rhombohedral BS
functional: r2SCAN+rVV10 and r2SCAN
strongest infrared line: 652 cm-1
strongest infrared line's intensity: 338 km/mol
total infrared intensity: 341 km/mol
highest polar longitudinal frequency: 707 cm-1

cristobalite-like GeSe2 [I-42d, No. 122]
functional: r2SCAN+rVV10
specific heat at 300 K: 0.306 J/(g K)

Cd2Sn2AsP3 [C2], electrons
functional: r2SCAN + spin-orbit coupling
remark: The undoped crystal's own electrons and holes change the coefficient by 10 μV/K or more up to 10¹⁸ per cm³ at 900 K, and the second set's often at heavier doping and lower temperature too. Those values hang on the gap, and on giving electrons and holes the same relaxation time. r2SCAN usually makes a gap too narrow. HSE06 gives these bands a gap of 0.99 eV
Seebeck coefficient at 900 K (doping 1e+18 per cm³): -281 μV/K
Seebeck coefficient at 900 K (doping 1e+19 per cm³): -142 μV/K

cadmium zinc selenide (CdZnSe2) [P-4m2, No. 115]
functional: r2SCAN+rVV10 and r2SCAN
largest shear thickness coupling k2: 1.2 %
largest clamped film e31f: 0.18 C/m²
largest harvesting figure: 0.4 GPa

BeCdSn2As4 [I-4], holes
functional: r2SCAN + spin-orbit coupling
remark: The undoped crystal's own electrons and holes change the coefficient by 10 μV/K or more up to 10¹⁸ per cm³ at 600 K and up to 10¹⁹ at 900 K, and the second set's often at heavier doping and lower temperature too. Those values, of which some even have their sign reversed, hang on the gap, and on giving electrons and holes the same relaxation time. r2SCAN usually makes a gap too narrow. HSE06 gives these bands a gap of 0.77 eV
highest power factor over relaxation time (300 K): 8.0 ×10¹⁰ W/(m K² s)
highest power factor over relaxation time (600 K): 30 ×10¹⁰ W/(m K² s)
highest power factor over relaxation time (900 K): 58 ×10¹⁰ W/(m K² s)

strontium cobalt ruthenium oxide (Sr6CoRu2O12) [C2/m, No. 12], at 600 K
functional: r2SCAN+U
frequency below which heat is carried in 100 nm grains (50%): 62 cm-1
frequency below which heat is carried in 100 nm grains (90%): 508 cm-1

molybdenum cobalt boride (MoCo2B4) [Immm, No. 71]
functional: DFT (r2SCAN)
resistivity rise at 300 K: 0.45 % per K
resistivity at 77 K: 0.82 μΩ cm
resistivity of 8nm wire along best of three axes at 300 K: 20 μΩ cm
current weighted mean free path at 300 K: 15 nm
Drude lifetime at 300 K: 28 fs
electronic thermal conductivity by Wiedemann Franz at 300 K: 65 W/(m K)

Y3Mg3IrCuAl [P-6, No. 174]
functional: PBEsol + spin-orbit coupling
superconducting gap: 0.055 meV
London penetration depth: 78 nm
coherence length: 810 nm
Sommerfeld coefficient with phonon enhancement: 25 mJ/(K² mol of formula units)
states of both spins at Fermi level: 0.82 per eV per atom
plasma energy: 3.0 eV